Computed values

Within GGA-PBEsol, the (100) surface of NbZrN in P4/nmm (8.2 Å film) is found to have a surface energy σ of 2.54 J m-2.

MgCu9Sn2 in R-3m was studied in r2SCAN meta-GGA (remark: doubtful: the k-mesh, or the interpolation on it, may be too coarse), where its length of lattice vector a equals 4.979 Å and its unit-cell parameter c equals 23.92 Å.

The (110) surface of ordered Sr₁.₅Ca₀.₅Zn in P4mm (8.1 Å film) was studied in r2SCAN+SOC, where its work function φ equals 2.74 eV.

Within HSE06 hybrid DFT, the (112̄0) surface of AgBaP in P6₃/mmc (11.1 Å film) is found to have a surface energy σ of 0.79 J m-2.

Within r2SCAN meta-GGA, Ta substituting for Zr (site 3 of 4) in HfZr4C2N3 in I4mm (1 in 20) is found to have a N(E) within ~0.4 eV of EF of 0.264 states/eV per atom.

Within r2SCAN meta-GGA, SnIr₃ in P4/mmm is found to have a mean atomic volume of 15.5 Å³/atom.

Within optB88-vdW, the (10-10) surface of LuAgSn in P63mc (8.0 Å film) is found to have a N(E) within ~0.2 eV of EF of 0.571 states/eV per atom.

Within PET-OMat-S (machine-learned potential), Sn₄CuCo₃Ag₂Ni₆ in Cm is found to have a mean atomic volume of 14.0 Å³/atom.

GaIn₅Se₃S₃ in P1 was studied in HSE06+D3(BJ), where its calculated width of the largest electronic gap close to EF equals 1.453 eV and its calculated E_gap (HOMO-LUMO) equals 1.453 eV.

A La substitutional on Mo (LaMo) in A15 IrMo₃ (1 in 24) was studied in r2SCAN meta-GGA, where its length of lattice vector a equals 5.009 Å, its average of the 14 shortest interatomic distances from the doping site equals 3.010 Å and its volume change per atom equals 2.545 %.

A Sc substitutional on Ge (ScGe) in Y₅Ge₃ in P6₃/mcm (16.7% Sc) was studied in HISS, where its N(E) within ~0.4 eV of EF equals 0.559 states/eV per atom.

A (111) film of NbW (about 7 Å thick, with Ta for the outermost Nb) was studied in r2SCAN meta-GGA, where its N(E) within ~0.2 eV of EF equals 1.178 states/eV per atom.

Within HSE06 hybrid DFT, a neutral Pt-on-Ge antisite (PtGe) (next to 1 Ni and 8 Pt) in NiPt₅Ge₃ in Cm (27-atom cell) is found to have a N(E) within ~0.4 eV of EF of 0.309 states/eV per atom.

HgGeTe in P3m1 was studied in HISS, where its N(E) within ~0.4 eV of EF equals 0.103 states/eV per atom.

Within GGA-PBEsol, a Zn substitutional on Al (ZnAl) (4-fold site) in Al₄PdSi in R3̄m (1 in 16) (remark: doubtful) is found to have a substitutional energy of 0.24 eV.

A Ti substitutional on Sc (TiSc) in Fe₂ScCP in Cmcm (1 in 6) was studied in HISS, where its N(E) within ~0.4 eV of EF equals 0.270 states/eV per atom.

A neutral Mg interstitial in Mg2Cd3ZnSe6 in Cm (36-atom cell, from the pure elements) was studied in DFT-LDA (remark: doubtful: it includes the strain energy of another functional's geometry), where its defect formation energy equals 0.33 eV.

GaTi₃C in P4/mbm was studied in GGA-PBEsol, where its formation energy equals -0.70 eV atom⁻¹.

Sn₂HfS₂Te₄ in Cm was studied in HSE06+D3(BJ), where its calculated Eg equals 0.00 eV.

Within GGA-PBEsol, a neutral Hg-on-S antisite (HgS) (next to 3 Hg and 1 Zn) in Zn₂HgSSe₂ in Pm (24-atom cell, from the pure elements) is found to have a defect formation energy of 2.10 eV.

Within HISS+SOC, Ag₂CuTi₃S₈ in R3̄m is found to have a N(E) within ~0.4 eV of EF of 0.243 states/eV per atom and a mixing energy relative to Ti₃Cu₃S₈ and Ti₃Ag₃S₈ in the R3̄m structure of 14.43 meV per atom.

Within HSEsol+SOC, a neutral Zr vacancy (site 2 of 2) in Zr4InC2Se in P-6m2 (32-atom cell) is found to have a N(E) within ~0.4 eV of EF of 0.283 states/eV per atom.

Within r2SCAN+SOC, the (101) surface of ordered Ta₂Ge₀.₅Si₀.₅ in P4/mcc (3.9 Å film) (remark: doubtful: it includes the strain energy of another functional's geometry) is found to have a surface energy σ of 2.39 J m-2.

Within r2SCAN meta-GGA, a neutral Pt interstitial (Ptᵢ) in Au₁₃Pt₂ in P1̄ (30-atom cell, Pt-rich) is found to have a defect formation energy of 3.65 eV.